formula  symmetry  system  method  remark  result  observed
ZrTaS4  P2/m  neutral antisite Ta on the Zr sublattice (Ta_Zr), 24-atom supercell  LDA  -  density of states N(E) averaged over approximately E_F ± 0.4 eV 0.412 states/eV per atom  -
ZrMoTe8  P422  -  SevenNet-l3i5 (machine-learned potential)  -  volume per atom 31.0 Å³/atom  -
Cu3Co  C2/c  (001) surface plane, film thickness 7.0 Å  r2SCAN  -  density of states N(E) averaged over approximately E_F ± 0.2 eV 0.463 states/eV per atom; spin polarization ratio near the Fermi energy -23.24 %; largest local magnetic moment (spin contribution) 1.932 Bohr magnetons  -
Nb2NaKO6  R3  -  RPBE  -  E_mix (ref. NaNbO3 and KNbO3, both R3c) 8.789 meV per atom  -
Sn2PbAu2Mg  R3m  In-on-Pb substitution (In_Pb), substitution level 1/4  PBEsol  -  density of states N(E) averaged over approximately E_F ± 0.4 eV 0.380 states/eV per atom  -
Sn2AgLi2  -  (001) slab, slab thickness of about 10 Å, indexed in the ordered cell, Li atoms nearest the surface replaced with Cd  PBE  doubtful  density of states N(E) averaged over approximately E_F ± 0.2 eV 0.532 states/eV per atom  -
Pt3S2Se4  Cm  (010) surface plane, film thickness 5.6 Å  PBE  -  work function Φ 5.37 eV  -
CuCrSe2  R3m  -  PBEsol  -  net spin moment 0.75 μB per atom  -
Al3NO3  R-3m  C substituting for N, 1 in 4  PBE+D3(BJ)  -  energy of substitution 5.00 eV  -
ZnGeN2  P21/c  (010) surface plane, film thickness 12.7 Å  PBEsol  -  γ_surf 1.44 J/m²  -
Sn2CdMgP4  I-4  Ag-on-Cd substitution (Ag_Cd), substitution level 1/4  LDA  doubtful: it includes the strain energy of another functional's geometry  energy of substitution 1.12 eV  -
VTaO5  Pmn21  -  PBEsol  -  calculated bandgap energy 1.66 eV  -
IrTi5Hf2Si8  Pm  neutral Ti vacancy (V_Ti) (site 1 of 5), 32 atoms per supercell, pure elements as reference  PET-MAD-S 1.6 (machine-learned potential)  -  defect formation energy 2.42 eV  -
HfS2  P63/mmc  2D sheet, number of layers: 1  LDA  -  ionization potential (IP) 7.04 eV  -
BiSbTe3  P2/m  -  PET-OMat-S+D3(BJ) (machine-learned potential)  -  volume per atom 33.0 Å³/atom  -
Ba2ZrSnO6  P4/mmm  -  LDA  -  lattice parameter a 5.825 angstrom; c 4.149 angstrom  -
AlP  -  2D sheet  RPBE  -  calculated bandgap energy 2.26 eV  -
MoNbN2  P-6m2  neutral antisite Mo on the Nb sublattice (Mo_Nb), 36-atom supercell  r2SCAN+rVV10  -  density of states N(E) averaged over approximately E_F ± 0.4 eV 0.438 states/eV per atom  -
karrooite (Ti2MgO5)  -  (001) surface plane, film thickness 15.0 Å  PBE  doubtful: it includes the strain energy of another functional's geometry  γ_surf 1.05 J/m²  -
hcp Tc  P63/mmc  (10-10) surface, 4.7 Å film  r2SCAN  -  work function Φ 4.50 eV  Tc (P63/mmc): work function = 4.88 eV (polycrystal)
AlN  Fm-3m  In-on-Al substitution (In_Al), substitution level 1/27  PBEsol  -  lattice parameter a 4.074 angstrom; mean distance between the dopant and its 6 nearest neighbours 2.150 angstrom; change in cell volume per atom 2.186 %  -
AuK5As2  P63/mmc  Ge-on-As substitution (Ge_As), substitution level 1/8  PBEsol  -  lattice parameter a 5.696 angstrom; c 19.26 angstrom; mean shortest interatomic distance from the doping site 2.461 angstrom; change in cell volume per atom 0.911 %  -
TiNiSi4  R-3m  (11-20) surface, 7.3 Å film  PBE  -  density of states N(E) averaged over approximately E_F ± 0.2 eV 0.471 states/eV per atom  -
Al2NiRu  P4/mmm  -  r2SCAN  -  density of states N(E) averaged over approximately E_F ± 0.4 eV 0.337 states/eV per atom  -